According to r²SCAN, Pt2RhIr3 [#156] has a mean density of states in a window of roughly ±0.2 eV centred on EF of 1.546 states/eV per atom. At the r²SCAN level, Cr3Pd4 [I4/mmm] (remark: doubtful) shows a mean density of states in a window of roughly ±0.2 eV centred on EF of 1.276 states/eV per atom. According to SCAN, PdMoNb6 [#65] (at 12 GPa) has a mean density of states in a window of roughly ±0.2 eV centred on EF of 0.712 states/eV per atom. At the GGA-PBEsol level, ordered Ta3Al0.5Ga0.5 [#38] shows a mean density of states in a window of roughly ±0.2 eV centred on EF of 0.501 states/eV per atom.